First-principles data

Q: What does transition-state theory on optB88-vdW//r²SCAN+rVV10 give for the reaction Ru(tmm)(CO)3 → Ru(tmm)(CO)2* + CO (Ru(tmm)(CO)3 = tricarbonyl(trimethylenemethane)ruthenium) at a full inhibitor layer of aniline (bound by aniline → C6H6N* + H*; 1.4 per nm²), less one molecule per cell, on dried amorphous SiO₂ with 1.4 × 10¹⁴ free OH/cm² and strained, exposed surface Si (supercell area 1.45 nm², p_gas = 10 Pa) (remark: not checked against measurements; an unconfirmed saddle; one patch of a glass that a learned potential made; the slab has a lower form; with estimated vibrations)?
A: The common logarithm of the net per-site reaction rate in s⁻¹ at 150 °C, competition from other reactions ignored is -12.3, the common logarithm of the net per-site reaction rate in s⁻¹ at 250 °C, competition from other reactions ignored is -10.1 and the common logarithm of the net per-site reaction rate in s⁻¹ at 350 °C, competition from other reactions ignored is -8.7.